Computed values

- gas-phase reaction Ti(NMe2)3(dmp) → Ti(NMe2)3 + dmp, dmp: 3-dimethylaminopropyl: r2SCAN-D4//PBE0-D3(BJ) (remark: not checked against measurements) bond dissociation energy at 298 K (as an enthalpy) 265.6 kJ/mol
- the gas-phase dissociative ionization e⁻ + SiCl(NCO) → Si(NCO) + Cl⁺ + 2 e⁻: CCSD(T)//ωB97X-D3(BJ) (remark: not checked against measurements) 0 K thermochemical limit for the reaction 17.32 eV